When tetragonal KLi2PS4 [#121] is calculated with LDA, the hole effective mass (harmonic mean over directions) is 1.155 m_0, the Voigt–Reuss–Hill shear modulus is 17.99 GPa, the Young's modulus (Voigt–Reuss–Hill average) is 46.23 GPa, the elastic constant C11 is 69.46 GPa and the elastic constant C12 is 30.62 GPa. We ran WC on GeZrO4 [P-4m2] (remark: doubtful) and found that its hole effective mass (harmonic mean over directions) is 1.511 m_0. When trigonal C2ClSc3 [#164] is calculated with r2SCAN (remark: doubtful), the hole effective mass (harmonic mean over directions) is 0.594 m_0. We ran r2SCAN on trigonal O2Ti [#154] (-1.6% uniaxial strain along [1-100]) (remark: doubtful) and found that its hole effective mass (harmonic mean over directions) is 1.732 m_0. Experiment gives unstrained O2Ti (anatase, I41/amd) a hole mass of 0.8 m_e. We ran PBEsol on cubic CaZrO3 [Pm-3m] (at 1.5 GPa) (remark: doubtful) and found that its hole effective mass (harmonic mean over directions) is 1.253 m_0. When tetragonal BiHf2NaO6 [#99] is calculated with PW91 (remark: doubtful), the hole effective mass (harmonic mean over directions) is 1.888 m_0. We ran PBE on cubic Rb4Se4Zr [#215] (+2% biaxial strain in the (110) plane) (remark: doubtful) and found that its hole effective mass (harmonic mean over directions) is 3.817 m_0. When rhombohedral CdS5Zn4 [#160] (+1.5% shear strain between [0001] and [1-100]) is calculated with PBEsol, the hole effective mass (harmonic mean over directions) is 0.509 m_0, the E(ε) − E(0) is 0.341 meV/atom and the σ_shear is 0.366 GPa. When trigonal Cd5HgS3Se3 [#156] is calculated with r2SCAN, the hole effective mass (harmonic mean over directions) is 0.246 m_0, the Voigt–Reuss–Hill shear modulus is 15.75 GPa, the Young's modulus (Voigt–Reuss–Hill average) is 43.15 GPa, the elastic constant C11 is 81.68 GPa and the elastic constant C12 is 44.34 GPa. When KBaSnNbO6 [F-43m] is calculated with PBEsol (remark: doubtful), the hole effective mass (harmonic mean over directions) is 1.325 m_0. When rhombohedral Ga2InO6Sc [#146] (+3% shear strain between [1-100] and [11-20]) is calculated with PBEsol (remark: doubtful), the hole effective mass (harmonic mean over directions) is 1.838 m_0. We ran PBE+D3(BJ) on tetragonal Se3W [#130] (-0.5% biaxial strain in the (001) plane) and found that its hole effective mass (harmonic mean over directions) is 0.569 m_0, its E(ε) − E(0) is 0.596 meV/atom and its direction-averaged in-plane stress σ_ip (positive for tension) is -0.672 GPa.